r2SCAN + T-matrix and Boltzmann transport gives La_Si in 3C-SiC (charge state -1, free-carrier scattering neglected, defect concentration 1 × 10²⁰ cm⁻³, T = 300 K, RTA) (remark: this method missed its lab check on dopants that give free carriers; the defect's scattering is probably a little low; may not be converged in the phonon mesh) a phonon frequency (below which 50% of the heat is carried) of 5.4 THz and a phonon mean free path (below which 50% of the heat is carried) of 120 nm.